At the r2SCAN molecular dynamics level, the recoil ejection of OH from the surface of initially bare amorphous HfO$_{2}$, then with 2.5 HF per nm² added (T = 0 K, supercell area 1.19 nm², one trajectory following a 8.592 eV outward normal recoil of the whole OH species, with its O atom 1.76 Å deeper than the topmost atom and 3 O–Hf bonds to the surface) (remark: a learned potential made the glass) shows a magnetization integrated over the atomic spheres of the OH at 62.18 fs of 0.50 μB and a magnetization integrated over the atomic spheres of the OH at 76.51 fs of 0.50 μB.